First-principles data

| Compound | Space group | Case | Functional | Remark | Result |
|---|---|---|---|---|---|
| splitting of surface-bound N2H4 into surface-bound NH2NH and one H adatom on Ru(10-15) with C6H5C2H5 preadsorbed at an areal density of 1.8 nm⁻² | - | 1.69 nm² cell, PhEt: ethylbenzene | RPBE//rev-vdW-DF2 | any barrier to entering the layer is left out | transition-state energy relative to the gas-phase reactant 0.02 eV |
| HfF4(100) plus one HfF4 unit | - | reaction Hf* + F* + Si(CH3)3(OCH3)(g) → Hf(OCH3)* + SiF(CH3)3(g) at the added Hf atom (originally bonded to 6 F), cell area 1.52 nm² | HSE06-D3(BJ)//r2SCAN+rVV10 | not checked against measurements | reaction energy ΔE for taking up the ligand -0.39 eV |
| an O vacancy near the interface of amorphous HfO2 on monolayer WSe2 | - | 6.3 Å into the amorphous HfO2 from interface 1, at a site bonded to 3 Hf | HISS | one site in one model; one charge is only metastable; the same calculation in HSE06 missed its lab check | defect level (+1/0) above the valence band edge of monolayer WSe2 2.21 eV |
| *Co(CO)3(NO) decomposition to *Co(CO)3 + *NO over the Si-terminated (111) facet of CoSi2 already covered by 5.4 N adatoms per nm² | - | A = 1.12 nm² | harmonic transition-state theory on RPBE//rev-vdW-DF2 | the surface itself rearranges; the layer rearranges into a higher form than its reference, and a lower one may exist; the layer has a lower arrangement that the search missed; the barrier may be too high, as the path starts above the reactants' lowest state; the saddle has no imaginary mode on a rigid slab; may include a further rebuilding of the surface; the layer is metastable | log10 of the forward rate coefficient in s⁻¹ at 200 °C 1.4; log10 of the forward rate coefficient in s⁻¹ at 300 °C 3.3; log10 of the forward rate coefficient in s⁻¹ at 400 °C 4.6 |
| alpha-cristobalite SiO2 (101) surface, single silanol coverage 4.9 /nm² | - | reaction O-VO(OiPr)2* + H → O-VO(OiPr)* + iPrOH (ligand's removal by a hydrogen atom; following O-H* + VO(OiPr)3 → O-VO(OiPr)2* + iPrOH; the grafted V is bonded to one O of the surface), surface supercell of 1.63 nm² | ωB97M-V//r2SCAN+rVV10 with a CCSD(T) cluster correction | not checked against measurements | ΔE_des of the gaseous product 1.26 eV |
| gas-phase reaction AlMeCl2(NMe3) → AlMeCl2 + NMe3 | - | - | a collision-limit estimate on r2SCAN-D4//PBE0-D3(BJ) | not checked against measurements | upper bound on log10(k∞/s⁻¹) at 200 °C 2.4; upper bound on log10(k∞/s⁻¹) at 300 °C 5.3; upper bound on log10(k∞/s⁻¹) at 400 °C 7.3 |
| O at an interstitial site in low-density amorphous InGaZnO4, ρ = 4.75 g cm⁻³ | - | averaged across sites | HSE06 (relaxed in HSE06) | a learned potential made the glass; not checked against measurements; a lower hop is often missed | lowest single-hop barrier (charge -2, the spare oxide ion moves on) 0.73 eV |
| NiSi2 | Fm-3m | Ir on Ni's site | PBEsol on r2SCAN geometries | not checked against measurements | Ir impurity formation energy, referenced to bulk Ir and bulk Ni -0.55 eV |